{"compound": "dissociation of adsorbed SiH3CH3 into adsorbed SiH2CH3 and H on the F-covered, Si-terminated TaSi2(10-12) surface (15.7 F nm⁻²)", "system": "surface cell area 1.53 nm²", "method": "harmonic transition-state theory on RPBE//rev-vdW-DF2", "remark": "the surface itself rearranges; the layer rearranges into a lower form than its reference; the layer has a lower arrangement that the search missed; counts from the reactant's rearranged layer; the search may have missed a lower arrangement of the layer; may include a further rebuilding of the surface; the reactant is unbound in this method, so this means little", "log10 of the rate constant of the forward reaction in s⁻¹ at 200 °C": 6.5, "log10 of the rate constant of the forward reaction in s⁻¹ at 300 °C": 7.6, "log10 of the rate constant of the forward reaction in s⁻¹ at 400 °C": 8.4}
{"compound": "HCOOH* → CHOH* + O* on Mo(110) precovered with 2.7 CH2CHCH2/nm²", "system": "surface cell area 1.12 nm²", "method": "harmonic transition-state theory on RPBE//rev-vdW-DF2", "log10 of the rate constant of the forward reaction in s⁻¹ at 200 °C": 9.2, "log10 of the rate constant of the forward reaction in s⁻¹ at 300 °C": 9.9, "log10 of the rate constant of the forward reaction in s⁻¹ at 400 °C": 10.4}
{"compound": "reaction SiH3Cl* → SiH2Cl* + H* on Si-terminated IrSi(011) (axes b < a < c) precovered with 4.4 PF3 per nm²", "system": "surface cell area 1.57 nm²", "method": "harmonic transition-state theory on optB88-vdW//rev-vdW-DF2", "remark": "the same calculation in rev-vdW-DF2 missed its lab check on clean surfaces' barriers", "log10 of the rate constant of the forward reaction in s⁻¹ at 200 °C": 7.9, "log10 of the rate constant of the forward reaction in s⁻¹ at 300 °C": 8.4, "log10 of the rate constant of the forward reaction in s⁻¹ at 400 °C": 8.7, "log10 of the backward rate constant in site⁻¹ s⁻¹ at 300 °C and unit coverages": 6.4}
{"compound": "the reaction Al(CH3)2Cl* → Al(CH3)2* + Cl* on Al/Ir-terminated IrAl(110) precovered with 7.8 CH3 per nm²", "system": "1.02 nm² cell", "method": "harmonic transition-state theory on RPBE//rev-vdW-DF2", "remark": "the surface itself rearranges; the layer rearranges into a higher form than its reference, and a lower one may exist; may be too fast, as any rise to the separated fragments isn't counted; the reactant is unbound in this method, so this means little", "log10 of the rate constant of the forward reaction in s⁻¹ at 200 °C": -26.7, "log10 of the rate constant of the forward reaction in s⁻¹ at 300 °C": -20.2, "log10 of the rate constant of the forward reaction in s⁻¹ at 400 °C": -15.7}
{"compound": "surface reaction SiHCH3* → CH3* + SiH* on tetragonal MoSi2(110) (Mo/Si termination)", "method": "harmonic transition-state theory on optB88-vdW//rev-vdW-DF2", "remark": "the same calculation in rev-vdW-DF2 missed its lab check on barriers", "log10 of the rate constant of the forward reaction in s⁻¹ at 200 °C": 2.0, "log10 of the rate constant of the forward reaction in s⁻¹ at 300 °C": 3.8, "log10 of the rate constant of the forward reaction in s⁻¹ at 400 °C": 5.2, "log10 of the backward rate constant in site⁻¹ s⁻¹ at 300 °C and unit coverages": 9.2}
{"compound": "the reaction CF2C(O)O* → CFC(O)O* + F* on Ir(100)", "method": "harmonic transition-state theory on rev-vdW-DF2", "remark": "this method missed its lab check on barriers", "log10 of the rate constant of the forward reaction in s⁻¹ at 200 °C": 7.2, "log10 of the rate constant of the forward reaction in s⁻¹ at 300 °C": 8.3, "log10 of the rate constant of the forward reaction in s⁻¹ at 400 °C": 9.2, "log10 of the backward rate constant in site⁻¹ s⁻¹ at 300 °C and unit coverages": 2.4}
{"compound": "reaction SiH3Cl* → SiH2Cl* + H* on Ni/Si-terminated NiSi(111) precovered with 1.9 (EtCp) per nm²", "system": "surface cell area 1.54 nm²", "method": "harmonic transition-state theory on RPBE//rev-vdW-DF2", "remark": "an adsorbed state may be short-lived; no saddle, as the path falls straight to the products; the reactant is unbound in this method, so this means little", "log10 of the rate constant of the forward reaction in s⁻¹ at 200 °C": 12.6, "log10 of the rate constant of the forward reaction in s⁻¹ at 300 °C": 12.5, "log10 of the rate constant of the forward reaction in s⁻¹ at 400 °C": 12.5}
{"compound": "Ni–CH3N(CH3)CH2CHN(CH3)CH3 bond cleavage in Ni(CH3N(CH3)CH2CHN(CH3)CH3)Cl2*, yielding NiCl2* and CH3N(CH3)CH2CHN(CH3)CH3*, on Ni(111)", "method": "harmonic transition-state theory on rev-vdW-DF2", "remark": "this method missed its lab check on barriers; the barrier may be far too high, as the path may not begin at the reactant's lowest pose", "log10 of the rate constant of the forward reaction in s⁻¹ at 200 °C": 3.2, "log10 of the rate constant of the forward reaction in s⁻¹ at 300 °C": 4.9, "log10 of the rate constant of the forward reaction in s⁻¹ at 400 °C": 6.1, "log10 of the backward rate constant in site⁻¹ s⁻¹ at 300 °C and unit coverages": 5.1}
{"compound": "reaction Ti(N(CH3)2)3(Cp)* → Ti(CH3NCH2)(N(CH3)2)2(Cp)* + H* on Si/Ti-terminated C54-TiSi2(131) (axes a < b < c)", "method": "harmonic transition-state theory on RPBE//rev-vdW-DF2", "remark": "an adsorbate's ring lies on the surface, and has nearly left its metal; the barrier may be too low, as DFT didn't follow the whole path; the reactant is unbound in this method, so this means little", "log10 of the rate constant of the forward reaction in s⁻¹ at 200 °C": 1.2, "log10 of the rate constant of the forward reaction in s⁻¹ at 300 °C": 3.2, "log10 of the rate constant of the forward reaction in s⁻¹ at 400 °C": 4.6}
{"compound": "reaction Ru(EtCp)(dmpd)* → Ru(CH3C(CH2)CHC(CH2)CH2)(EtCp)* + H* on Ru(10-15) precovered with 11.8 H per nm²", "system": "1.69 nm² cell, dmpd: 2,4-dimethylpentadienyl", "method": "harmonic transition-state theory on RPBE//rev-vdW-DF2", "remark": "may be too fast, as any rise to the separated fragments isn't counted; the reactant is unbound in this method, so this means little", "log10 of the rate constant of the forward reaction in s⁻¹ at 200 °C": 4.8, "log10 of the rate constant of the forward reaction in s⁻¹ at 300 °C": 6.2, "log10 of the rate constant of the forward reaction in s⁻¹ at 400 °C": 7.2}
{"compound": "the reaction CH3O* → HCHO* + H* on Al-terminated Ni2Al3(10-11)", "method": "harmonic transition-state theory on RPBE//rev-vdW-DF2", "remark": "the saddle is mainly another motion than the bond's breaking", "log10 of the rate constant of the forward reaction in s⁻¹ at 200 °C": -2.6, "log10 of the rate constant of the forward reaction in s⁻¹ at 300 °C": 0.1, "log10 of the rate constant of the forward reaction in s⁻¹ at 400 °C": 2.1, "log10 of the backward rate constant in site⁻¹ s⁻¹ at 300 °C and unit coverages": 1.4}
{"compound": "NH2(ads) → NH(ads) + H(ads) on the Rh(100) surface", "method": "harmonic transition-state theory on rev-vdW-DF2", "remark": "this method missed its lab check on barriers", "log10 of the rate constant of the forward reaction in s⁻¹ at 200 °C": 3.4, "log10 of the rate constant of the forward reaction in s⁻¹ at 300 °C": 5.1, "log10 of the rate constant of the forward reaction in s⁻¹ at 400 °C": 6.4, "log10 of the backward rate constant in site⁻¹ s⁻¹ at 300 °C and unit coverages": 2.1}
{"compound": "splitting of adsorbed N(CH3)2 into adsorbed CH3NCH2 and one hydrogen adatom on Al-terminated Al3Ta(110) with aluminum predeposited at an areal density of 17.2 atoms/nm²", "system": "surface cell area 1.4 nm²", "method": "harmonic transition-state theory on RPBE//rev-vdW-DF2", "remark": "the barrier may be too high, as the path starts above the reactants' lowest state; the saddle has no imaginary mode on a rigid slab", "log10 of the rate constant of the forward reaction in s⁻¹ at 200 °C": -2.0, "log10 of the rate constant of the forward reaction in s⁻¹ at 300 °C": 0.8, "log10 of the rate constant of the forward reaction in s⁻¹ at 400 °C": 2.8}
{"compound": "decomposition of WOF* to WF* + O* over silicon-terminated tetragonal WSi2(112) with preadsorbed fluorine (9.6 atoms/nm²)", "system": "surface cell area 1.24 nm²", "method": "harmonic transition-state theory on optB88-vdW//rev-vdW-DF2", "remark": "the same calculation in rev-vdW-DF2 missed its lab check on clean surfaces' barriers; the surface itself rearranges; the layer rearranges into a higher form than its reference, and a lower one may exist; the barrier may be too high, as the path starts above the reactants' lowest state; may include a further rebuilding of the surface", "log10 of the rate constant of the forward reaction in s⁻¹ at 200 °C": -4.2, "log10 of the rate constant of the forward reaction in s⁻¹ at 300 °C": -1.2, "log10 of the rate constant of the forward reaction in s⁻¹ at 400 °C": 1.0}
{"compound": "dissociation of adsorbed CCHCHCC into adsorbed CHCC and CHC on the Si-terminated Mo5Si3(110) surface", "method": "harmonic transition-state theory on RPBE//rev-vdW-DF2", "log10 of the rate constant of the forward reaction in s⁻¹ at 200 °C": -6.4, "log10 of the rate constant of the forward reaction in s⁻¹ at 300 °C": -3.0, "log10 of the rate constant of the forward reaction in s⁻¹ at 400 °C": -0.6, "log10 of the backward rate constant in site⁻¹ s⁻¹ at 300 °C and unit coverages": 1.8}
{"compound": "the reaction CH2OH* → CH2* + OH* on Si-terminated ZrSi2(021) (axes c < a < b)", "method": "harmonic transition-state theory on rev-vdW-DF2", "remark": "this method missed its lab check on barriers", "log10 of the rate constant of the forward reaction in s⁻¹ at 200 °C": 3.3, "log10 of the rate constant of the forward reaction in s⁻¹ at 300 °C": 5.1, "log10 of the rate constant of the forward reaction in s⁻¹ at 400 °C": 6.4, "log10 of the backward rate constant in site⁻¹ s⁻¹ at 300 °C and unit coverages": -6.7}
{"compound": "reaction Al(dmap)I2* → AlI2* + dmap* on Al/Cu-terminated η2-CuAl(001) (axes b < c < a)", "system": "dmap: 1-dimethylamino-2-propoxide", "method": "harmonic transition-state theory on optB88-vdW//rev-vdW-DF2", "remark": "the same calculation in rev-vdW-DF2 missed its lab check on barriers", "log10 of the rate constant of the forward reaction in s⁻¹ at 200 °C": 5.0, "log10 of the rate constant of the forward reaction in s⁻¹ at 300 °C": 6.5, "log10 of the rate constant of the forward reaction in s⁻¹ at 400 °C": 7.5, "log10 of the backward rate constant in site⁻¹ s⁻¹ at 300 °C and unit coverages": 8.8, "log10 of the reaction probability per gas-surface collision at 300 °C": 0.0}
{"compound": "reaction C2* → 2 C* on Al/Co-terminated CoAl(110) precovered with 14.3 Al per nm²", "system": "surface cell area 0.91 nm²", "method": "harmonic transition-state theory on RPBE//rev-vdW-DF2", "remark": "an adsorbed state may be short-lived; the barrier may be too high, as the path starts above the reactants' lowest state; the surface itself rearranges", "log10 of the rate constant of the forward reaction in s⁻¹ at 200 °C": 1.8, "log10 of the rate constant of the forward reaction in s⁻¹ at 300 °C": 3.7, "log10 of the rate constant of the forward reaction in s⁻¹ at 400 °C": 5.1}
{"compound": "reaction Al(CH3)2(Cp)* → Al(CH3)2* + (Cp)* on Al-terminated D023-ZrAl3(110)", "method": "harmonic transition-state theory on r2SCAN+rVV10//rev-vdW-DF2", "remark": "the same calculation in rev-vdW-DF2 missed its lab check on barriers; the barrier may be far too high, as the path may not begin at the reactant's lowest pose", "log10 of the rate constant of the forward reaction in s⁻¹ at 200 °C": 7.9, "log10 of the rate constant of the forward reaction in s⁻¹ at 300 °C": 8.7, "log10 of the rate constant of the forward reaction in s⁻¹ at 400 °C": 9.3, "log10 of the backward rate constant in site⁻¹ s⁻¹ at 300 °C and unit coverages": 6.1, "log10 of the reaction probability per gas-surface collision at 300 °C": 0.0}
{"compound": "the reaction NO* → N* + O* on Al/Cu-terminated θ-CuAl2(101)", "method": "harmonic transition-state theory on RPBE//rev-vdW-DF2", "log10 of the rate constant of the forward reaction in s⁻¹ at 200 °C": 12.5, "log10 of the rate constant of the forward reaction in s⁻¹ at 300 °C": 12.6, "log10 of the rate constant of the forward reaction in s⁻¹ at 400 °C": 12.7}
{"compound": "elementary step Al(N(CH3)2)3Cl* → Al(N(CH3)2)2Cl* + N(CH3)2* over the Al–Ru-terminated (110) surface of RuAl", "method": "harmonic transition-state theory on RPBE//rev-vdW-DF2", "log10 of the rate constant of the forward reaction in s⁻¹ at 200 °C": 9.2, "log10 of the rate constant of the forward reaction in s⁻¹ at 300 °C": 9.8, "log10 of the rate constant of the forward reaction in s⁻¹ at 400 °C": 10.2, "log10 of the backward rate constant in site⁻¹ s⁻¹ at 300 °C and unit coverages": 2.6}
{"compound": "the reaction Co(tmeda)* → Co* + tmeda* on Co/Si-terminated CoSi2(110)", "system": "tmeda: tetramethylethylenediamine", "method": "harmonic transition-state theory on optB88-vdW//rev-vdW-DF2", "remark": "the same calculation in rev-vdW-DF2 missed its lab check on barriers; the saddle is mainly another motion than the bond's breaking", "log10 of the rate constant of the forward reaction in s⁻¹ at 200 °C": 7.5, "log10 of the rate constant of the forward reaction in s⁻¹ at 300 °C": 8.4, "log10 of the rate constant of the forward reaction in s⁻¹ at 400 °C": 9.1, "log10 of the backward rate constant in site⁻¹ s⁻¹ at 300 °C and unit coverages": 3.5}
{"compound": "NbF5* → NbF4* + F* elementary reaction on Si-terminated NbSi2 ((10-12) facet) with an F precoverage of 13.7 per nm²", "system": "surface cell area 1.53 nm²", "method": "harmonic transition-state theory on optB88-vdW//rev-vdW-DF2", "remark": "the same calculation in rev-vdW-DF2 missed its lab check on clean surfaces' barriers; the surface itself rearranges; an adsorbed state may be short-lived; it may split as it lands; the layer rearranges into a higher form than its reference, and a lower one may exist; may include a further rebuilding of the surface; no saddle, and the path may rise further; may be too fast, as any rise to the separated fragments isn't counted", "log10 of the rate constant of the forward reaction in s⁻¹ at 200 °C": -19.0, "log10 of the rate constant of the forward reaction in s⁻¹ at 300 °C": -14.0, "log10 of the rate constant of the forward reaction in s⁻¹ at 400 °C": -10.5}
{"compound": "reaction Pt(CH3)3(Cp)* → Pt(cyclo[CCHCHCHCH])(CH3)3* + H* on Si-terminated PtSi(011) (axes b < a < c) precovered with 3.8 N(CH3)2 per nm²", "system": "surface cell area 1.58 nm²", "method": "harmonic transition-state theory on rev-vdW-DF2", "remark": "this method missed its lab check on clean surfaces' barriers; may be too fast, as any rise to the separated fragments isn't counted", "log10 of the rate constant of the forward reaction in s⁻¹ at 200 °C": 2.4, "log10 of the rate constant of the forward reaction in s⁻¹ at 300 °C": 4.1, "log10 of the rate constant of the forward reaction in s⁻¹ at 400 °C": 5.2, "log10 of the reactive uptake coefficient at 300 °C, excluding site blocking by the layer": -10.0}